According to r²SCAN, the (11-24) face of hexagonal intermetallic GdZnIn (space group P6_3/mmc) has a surface energy of 1.08 J/m².